Calculated properties

Compound & Symmetry & Case & Functional & Remark & Bulk modulus [GPa] & expt. \\
\hline
TiSiC$_{2}$ & No. 156 & - & DFT-PBEsol & - & 180 & - \\
rock salt ZrC & - & - & DFT-PBEsol & - & 237 & bulk modulus = 214.2 GPa (NaCl type (B1), 298 K, porous sample, density 6.118 g/cm3) \\
chalcopyrite CdSnP$_{2}$ & - & on the lattice of CdSnAs2 & DFT (LDA) & - & 39 & - \\
TaW$_{3}$Si$_{8}$ & No. 71 & - & PET-OMat-S (machine-learned potential) & - & 205 & - \\
ordered Ca$_{0.5}$Sr$_{0.5}$HfO$_{3}$ & No. 25 & - & DFT-PBE & - & 135 & - \\
MoSn$_{2}$ & No. 180 & on the lattice of MoPb2 & DFT-r2SCAN & - & 67 & - \\
PtSeTe & No. 156 & - & rev-vdW-DF2 & - & 59 & - \\
ZrGeSi$_{2}$O$_{8}$ & No. 1 & - & rigid-ion Morse (force field) & - & 8 & - \\
MnFeCr4S8 & F-43m & - & SevenNet-0 (machine-learned potential) & not the ground state & 44 & - \\
CdMn$_{5}$Te$_{6}$ & No. 12 & - & MACE-MPA-0 (machine-learned potential) & doubtful: it relaxed to a cell whose proportions differ from the given one's by over 8% & 42 & - \\
YCd$_{4}$SbO$_{4}$ & No. 123 & - & DFT-PBE & - & 75 & - \\
PdNi$_{3}$Si$_{4}$ & No. 6 & - & GFN1-xTB (tight binding) & doubtful: it relaxed to a cell whose proportions differ from the given one's by over 8% & 102 & - \\
ordered Ge$_{0.25}$Si$_{0.75}$O$_{2}$ & No. 71 & - & SevenNet-l3i5 (machine-learned potential) & - & 258 & - \\
ordered TiNbSi$_{1.5}$Ge$_{0.5}$ & No. 25 & - & PET-OMAD-S (machine-learned potential) & - & 132 & - \\
SrC$_{2}$-II & - & - & MACE-MPA-0 (machine-learned potential) & - & 54 & - \\
ordered Cd$_{0.25}$Zn$_{0.75}$Te & No. 156 & - & Stillinger-Weber (force field) & - & 50 & - \\